Calculated properties

1. amorphous InGaZnO4 of low density (4.75 g/cm³), O atom (bonded to 2 Ga and 1 Zn; 2.55 Å from the defect) at an O vacancy holding two H (charge 0; as two H on metals; the missing O was bonded to 2 In, 1 Ga and 1 Zn; nearest metals In at 2.0 Å, Ga at 2.3 Å, In at 2.5 Å, Zn at 2.5 Å and Zn at 3.4 Å): DFT (r2SCAN) (remark: not checked against measurements; a learned potential made the glass; with the core hole its sign may differ) initial-state O 1s binding-energy shift (relative to its element's mean in the defect-free film) 0.22 eV, initial-state O 1s binding-energy shift (relative to the same atom without the defect) 0.09 eV